Computed values

Compound	Case	Theory	Remark	Vertical level above valence band of amorphous In2O3 (charge -1 to 0) [eV]	Relaxation energy after the vertical transition (charge -1 to 0) [eV]	Mass-weighted displacement ΔQ between the charge states (0/-1) [amu^½ Å]
O interstitial near the amorphous HfO2/amorphous In2O3 interface	a-In2O3 side, 6.8 Å from interface 1, nearest neighbors 1 In and 2 O (q = +2), 4 In (q = -2)	DFT-HSE06	one site in one model; one charge is only metastable; the glass itself may hold the carrier; includes a wider rearrangement of the stack; the defect moves or rebonds away from this site; not converged with the cell's size; its depth differs with its charge; this method missed its lab check; includes rebonding	0.07	2.84	22.8